First-principles data

LiKPO3F in No. 173 was studied in HSE06 hybrid DFT, where its theoretical energy gap equals 6.64 eV.
Ni3Mn2Si3 in No. 193 was studied in r2SCAN meta-GGA (remark: the magnetic order is undecided), where its magnetization M equals 0.93 Bohr magnetons per atom.
Within HSE06 hybrid DFT, LiGeBO3 in No. 2 is found to have a theoretical E_g (direct) of 4.30 eV.
Ta2NbN3 in P-62m was studied in PBEsol, Reuss's bound at 300 K, where its B_R (300 K, PBEsol) equals 344 GPa.
Within r2SCAN+U, Fe4LaSi3O12 in No. 148 is found to have an incompressibility of 235 GPa.
Within HSE06 hybrid DFT, AlZn2CuSe4 in No. 121 is found to have a theoretical E_g (direct) of 2.25 eV.
CrMnF5 in No. 15 was studied in r2SCAN meta-GGA, where its ΔE_f equals -3.00 eV/atom.
NbHfI6 in No. 189 was studied in HSE06 hybrid DFT, where its theoretical energy gap equals 0.00 eV.
Mn2GeO6 in No. 4 was studied in r2SCAN meta-GGA, where its highest magnetic moment on any atom equals 2.43 μ_B and its magnetic polarization J equals 0.00 T.
TlSbSe2 in No. 11 was studied in HSE06 hybrid DFT, where its theoretical E_g (direct) equals 1.01 eV and its theoretical E_g^SOC equals 0.87 eV. Measurements on TlSbSe2 (monoclinic, P21) find a band gap of 0.82 eV (single crystal).
Li2Cr3WO8 in Cc was studied in r2SCAN+U, where its density ρ equals 5.69 g cm⁻³ and its energy above the convex hull of competing phases equals 18 meV per atom.
Within r2SCAN meta-GGA, TaBa2O3N in No. 36 is found to have a volume of 16.3 Å³/atom.